Simulation summary

Ga₃InTe₂S₂ (space group P3m1) by PET-OMat-S+D3(BJ) (machine-learned potential) → lowest zone-centre optic mode frequency (negative when imaginary) 13.82 cm-1
Pb2HfZrO6 (space group Imm2) by DFT-PBEsol → lowest zone-centre optic mode frequency (negative when imaginary) -34.15 cm-1, ε_∞ (isotropic average) 5.894, n_avg (long-wavelength limit, mean over directions) 2.428